At the SevenNet-l3i5 (machine-learned potential) level, an Al_Ge center in cristobalite-type germania in P41212, No. 92 (1 in every 8 substituted) shows an energy of substitution of -1.46 eV.

According to SevenNet-l3i5 (machine-learned potential), a Sb_Sn center (site 1 of 3) in ordered Sn0.5Si0.5C in P3m1, No. 156 (1 in every 9 substituted) has an energy of substitution of 0.30 eV.

At the DFT (PBEsol) level, an In_Sc center in Sc2AgGeN4 in P-6m2, No. 187 (1 in every 8 substituted) shows an energy of substitution of 4.12 eV.

According to r²SCAN+D3(BJ), a Sb_As center in lautite (CuAsS) (1 in every 8 substituted) (remark: doubtful: it includes the strain energy of another functional's geometry) has an energy of substitution of 0.14 eV.

According to PET-OMat-S (machine-learned potential), Mg substituting for Ca in Ca3NbO4 in Pm-3m (1 in 12) has an energy of substitution of 0.94 eV.

According to MACE-MPA-0 (machine-learned potential), a Zn_Al center (site 3 of 3) in InAl5Sb6 in P2, No. 3 (1 in every 10 substituted) has an energy of substitution of 0.16 eV.

At the PBE+D3(BJ) level, an Al_Si center in a sheet of Si2CO2 (1 in every 8 substituted) (remark: doubtful: it includes the strain energy of another functional's geometry) shows an energy of substitution of 1.06 eV.

At the MACE-MPA-0 (machine-learned potential) level, a Cl_S center (next to 1 Ti and 2 Zr) in ZrTiS2Se2 in Pm, No. 6 (1 in every 8 substituted) (remark: doubtful: it includes the strain energy of another functional's geometry) shows an energy of substitution of -0.82 eV.

According to MACE-MPA-0+D3(BJ) (machine-learned potential), Zr substituting for Ti (next to 3 S and 3 Se) in TiSnS3Se in P3m1 (1 in 6) has an energy of substitution of -0.77 eV.

At the DFT (PBE) level, a N_B center in Sc3BIn in R-3m, No. 166 (1 in every 7 substituted) shows an energy of substitution of -3.74 eV.

According to SevenNet-0 (machine-learned potential), a Ta_Hf center in C14 HfAl2 (1 in every 12 substituted) has an energy of substitution of 0.54 eV.

At the DFT (LDA) level, Zr substituting for Nb in Nb2CN in R-3m (1 in 14) shows an energy of substitution of -1.17 eV.

According to DFT (PBE), an As_Si center in Li2MgSi in P-43m, No. 215 (1 in every 8 substituted) (remark: doubtful: it includes the strain energy of another functional's geometry) has an energy of substitution of -0.93 eV.

At the PET-OMat-S (machine-learned potential) level, a Sb_Sn center in TiSnS2Se2 in P2/m, No. 10 (1 in every 4 substituted) (remark: doubtful: it includes the strain energy of another functional's geometry) shows an energy of substitution of 0.38 eV.

At the PET-OMat-S (machine-learned potential) level, a N_S center in sodium lutetium sulfide (NaLuS2) in R-3m, No. 166 (1 in every 14 substituted) shows an energy of substitution of 2.65 eV.

According to MACE-MPA-0 (machine-learned potential), a Bi_Si center (site 3 of 3) in Sn2GeSi3N8 in Pm, No. 6 (1 in every 6 substituted) has an energy of substitution of 5.30 eV.